Hf2C (Fd-3m)
functional: PBEsol with spin–orbit coupling
transition temperature T_c calculated with μ* set to 0.10: 0.00 K
transition temperature T_c calculated with μ* set to 0.16: 0.00 K

GaAl2C (P63/mmc)
functional: r2SCAN meta-GGA
transition temperature T_c calculated with μ* set to 0.10: 3.3 K
transition temperature T_c calculated with μ* set to 0.16: 1.6 K

Sc2InN (P63/mmc)
functional: r2SCAN meta-GGA
transition temperature T_c calculated with μ* set to 0.10: 0.33 K
transition temperature T_c calculated with μ* set to 0.16: 0.00 K

Ti4Ge3Si (P21/m)
functional: r2SCAN meta-GGA
transition temperature T_c calculated with μ* set to 0.10: 0.00 K
transition temperature T_c calculated with μ* set to 0.16: 0.00 K

δ-AuSn (P63/mmc)
functional: r2SCAN meta-GGA
transition temperature T_c calculated with μ* set to 0.10: 1.2 K
transition temperature T_c calculated with μ* set to 0.16: 0.42 K

VW2Mo (F-43m)
functional: PBEsol with spin–orbit coupling
transition temperature T_c calculated with μ* set to 0.10: 0.00 K
transition temperature T_c calculated with μ* set to 0.16: 0.00 K

Sc4Sn2CN (P-3m1)
functional: r2SCAN meta-GGA
transition temperature T_c calculated with μ* set to 0.10: 0.14 K
transition temperature T_c calculated with μ* set to 0.16: 0.00 K

TiCuGe (Pnma)
functional: r2SCAN meta-GGA
transition temperature T_c calculated with μ* set to 0.10: 0.11 K
transition temperature T_c calculated with μ* set to 0.16: 0.00 K

NiAs-type palladium monotelluride
functional: r2SCAN meta-GGA
transition temperature T_c calculated with μ* set to 0.10: 5.1 K
transition temperature T_c calculated with μ* set to 0.16: 3.0 K

Co7NiSi16 (Fm-3m)
functional: r2SCAN meta-GGA
transition temperature T_c calculated with μ* set to 0.10: 0.32 K
transition temperature T_c calculated with μ* set to 0.16: 0.00 K

Pt2Te3 (R-3m)
functional: PBEsol with spin–orbit coupling
transition temperature T_c calculated with μ* set to 0.10: 0.00 K
transition temperature T_c calculated with μ* set to 0.16: 0.00 K

Ti2BN (Cmcm)
functional: r2SCAN meta-GGA
transition temperature T_c calculated with μ* set to 0.10: 0.93 K
transition temperature T_c calculated with μ* set to 0.16: 0.00 K

Rh5InAl4 (P4/mmm)
functional: r2SCAN meta-GGA
transition temperature T_c calculated with μ* set to 0.10: 0.00 K
transition temperature T_c calculated with μ* set to 0.16: 0.00 K

dinickel silicide (Pnma)
functional: r2SCAN meta-GGA
transition temperature T_c calculated with μ* set to 0.10: 0.16 K
transition temperature T_c calculated with μ* set to 0.16: 0.00 K

LaNi4B (P6/mmm)
functional: r2SCAN meta-GGA
transition temperature T_c calculated with μ* set to 0.10: 0.00 K
transition temperature T_c calculated with μ* set to 0.16: 0.00 K

MoCoP2 (P63/mmc)
functional: r2SCAN meta-GGA
transition temperature T_c calculated with μ* set to 0.10: 2.3 K
transition temperature T_c calculated with μ* set to 0.16: 0.61 K

LaSn (Cmcm)
functional: PBEsol with spin–orbit coupling
transition temperature T_c calculated with μ* set to 0.10: 0.00 K
transition temperature T_c calculated with μ* set to 0.16: 0.00 K

LiCaPb (P-6m2)
functional: r2SCAN meta-GGA
transition temperature T_c calculated with μ* set to 0.10: 0.00 K
transition temperature T_c calculated with μ* set to 0.16: 0.00 K

CaAuIn2 (Cmcm)
functional: r2SCAN meta-GGA
transition temperature T_c calculated with μ* set to 0.10: 0.00 K
transition temperature T_c calculated with μ* set to 0.16: 0.00 K

Rh2ZrIn (I4/mmm)
functional: r2SCAN meta-GGA
transition temperature T_c calculated with μ* set to 0.10: 0.00 K
transition temperature T_c calculated with μ* set to 0.16: 0.00 K

CoIn3 (P42/mnm)
functional: r2SCAN meta-GGA
transition temperature T_c calculated with μ* set to 0.10: 0.00 K
transition temperature T_c calculated with μ* set to 0.16: 0.00 K

Pt3Sn4 (R-3m)
functional: r2SCAN meta-GGA
transition temperature T_c calculated with μ* set to 0.10: 0.58 K
transition temperature T_c calculated with μ* set to 0.16: 0.12 K

ZrGa (I41/amd)
functional: r2SCAN meta-GGA
transition temperature T_c calculated with μ* set to 0.10: 0.00 K
transition temperature T_c calculated with μ* set to 0.16: 0.00 K

SrRhGa4 (Pmma)
functional: r2SCAN meta-GGA
transition temperature T_c calculated with μ* set to 0.10: 0.87 K
transition temperature T_c calculated with μ* set to 0.16: 0.19 K

ZrIn3 (I4/mmm)
functional: r2SCAN meta-GGA
transition temperature T_c calculated with μ* set to 0.10: 0.00 K
transition temperature T_c calculated with μ* set to 0.16: 0.00 K

B2 RuAl (Pm-3m)
functional: r2SCAN meta-GGA
transition temperature T_c calculated with μ* set to 0.10: 0.65 K
transition temperature T_c calculated with μ* set to 0.16: 0.00 K

Nb3Sb (Pm-3n)
functional: PBEsol with spin–orbit coupling
transition temperature T_c calculated with μ* set to 0.10: 0.11 K
transition temperature T_c calculated with μ* set to 0.16: 0.00 K

LaPdCuAl5 (Imm2)
functional: r2SCAN meta-GGA
transition temperature T_c calculated with μ* set to 0.10: 0.39 K
transition temperature T_c calculated with μ* set to 0.16: 0.00 K

Heusler ScPd2Sn
functional: PBEsol with spin–orbit coupling
transition temperature T_c calculated with μ* set to 0.10: 3.3 K
transition temperature T_c calculated with μ* set to 0.16: 1.9 K

WPt (Pmma)
functional: PBEsol with spin–orbit coupling
transition temperature T_c calculated with μ* set to 0.10: 0.66 K
transition temperature T_c calculated with μ* set to 0.16: 0.00 K

Y3Ni6Ga2 (Im-3m)
functional: r2SCAN meta-GGA
transition temperature T_c calculated with μ* set to 0.10: 0.72 K
transition temperature T_c calculated with μ* set to 0.16: 0.00 K

iridium
functional: PBEsol with spin–orbit coupling
transition temperature T_c calculated with μ* set to 0.10: 0.87 K
transition temperature T_c calculated with μ* set to 0.16: 0.12 K